DFT results

Mg2 N3 Nb1 (C2/c)
functional: hybrid DFT (HSE06)
avg. distance from Nb to its 5 NNs: 2.031 angstrom

CaNb$_{2}$O$_{6}$ (calcium metaniobate) (C2/m)
functional: DFT (r2SCAN)
avg. distance from Nb to its 5 NNs: 1.973 angstrom